Crystal  Space group  Functional  Average volume per atom [Å³ per atom]
Cu2CdSnS2Se2  Fmm2  r2SCAN meta-GGA  22.8
Co2Fe2Ni3  Cm  r2SCAN meta-GGA  11.0